Calculated properties

With ωB97M-V/SMD//B3LYP-D4 with 12 explicit outer waters plus a DLPNO-CCSD(T) correction found without them, we obtain for the aqueous equilibrium [As(C2H4NO2)(OH)2] + C2H5NO2 ⇌ [As(C2H4NO2)2(OH)] + H2O (ligand, in any protonation state: glycinate) (remark: not checked against measurements, and ωB97M-V/SMD's mean absolute error on binding constants is 2.5 log units; a species may have a lower form) a decadic logarithm of K$_{eq}$ at 25 °C of -6.3. With DFT (r2SCAN), we obtain for Ir diffusion along the Σ5 (210)[001] symmetric tilt grain boundary in fcc Rh (remark: this method missed its lab check) a migration barrier of the Ir_Rh–V_Rh complex in the [1-20] direction of 1.37 eV, an Ir interstitial(cy) migration barrier along [001] of 1.02 eV and an Ir interstitial(cy) migration barrier along [1-20] of 1.32 eV. With rev-vdW-DF2//r2SCAN+rVV10, we obtain for the etch step PF3(g) → F (on 2 Mo) + PF2 (near the surface, with no covalent bond to it) (PF3 breaking its P-F bond) on 1L MoS$_{2}$ with a top-layer S vacancy concentration of 1/16 (1.40 nm² cell) (remark: not checked against measurements; its electronic state is in doubt) an activation energy from the adsorbed state of 1.33 eV, an E(TS) − E(separated reactants) of 1.10 eV, a reverse barrier of 0.02 eV and an effective barrier (largest energy rise from an earlier to a later state along the pathway) of 1.33 eV. Calculations on an As vacancy near the interface of Al$_{2}$O$_{3}$ on As-terminated In$_{0.5}$Ga$_{0.5}$As(001) (1.1 Å into the In0.5Ga0.5As from interface 1, the upper As-terminated (001) face of In0.5Ga0.5As against Al2O3, at a site bonded to 1 Al + 1 Ga + 1 In) with hybrid DFT (HSE06) (remark: one site in one model; not converged with the cell's size; a charge may be bound only by the small cell; this method missed its lab check) yield a disproportionation energy U_eff for 2 D^q → D^(q+1) + D^(q−1), q = +1 of 1.15 eV and a disproportionation energy U_eff for 2 D^q → D^(q+1) + D^(q−1), q = 0 of 0.12 eV.